Nb2AuC in P63/mmc
functional: TM
density of states within about 0.2 eV of the Fermi level: 0.513 states/eV per atom

CdPb2As2 in R-3m, on the lattice of CdSn2As2
functional: r2SCAN+rVV10
mean distance to the nearest neighbour: 2.798 Å
mean distance from the Pb site to its 3 nearest neighbours: 2.795 Å